First-principles data

Calculations on Cd4MgSe5 in No. 160 (-2.4% equibiaxial strain in (0001)) with r2SCAN yield a lowest optical phonon at the zone centre (negative if imaginary) of 23.32 cm⁻¹.
Calculations on Pd7Co in No. 225 with SOGGA yield a lowest optical phonon at the zone centre (negative if imaginary) of 83.79 cm⁻¹.
Calculations on MgCu4Al in F-43m (on the lattice of MgCu4In) with PBEsol yield a lowest optical phonon at the zone centre (negative if imaginary) of 74.92 cm⁻¹.
Calculations on NbPd2 in I4/mmm with HSE06 yield a lowest optical phonon at the zone centre (negative if imaginary) of 142.5 cm⁻¹.